Calculated properties

Formula; Space group; Case; Method; Magnetic moment of Ta [μB]; Relaxation volume [Å³]; Shortest Ta-Hf distance [Å]
Hf; P6_3/mmc, hexagonal; Ta on a lattice site; DFT-r2SCAN; 0; -4.6; 3.09